## NaAuO2 (space group Cmcm), +3% uniaxial strain along [010]
DFT (PBEsol) results
cell volume per atom: 15 Å^3/atom

## GaAl$_2$P$_3$ (gallium aluminum phosphide) (space group Cc, monoclinic)
DFT-LDA results
cell volume per atom: 20 Å^3/atom